Calculated properties

According to r²SCAN, Ta2Re5 (C2/m) has an avg. distance from Re to its 8 NNs of 2.730 Å.